{"formula": "O vacancy in a-InGaZnO4", "case": "mean over samples, Fermi level at the conduction band minimum, against ½O2", "xc": "HSE06 (relaxed in HSE06)", "remark": "a learned potential made the glass; not checked against measurements", "E_f + Em (lowest formation energy, long-range migration barrier), q = +2 [eV]": 3.59}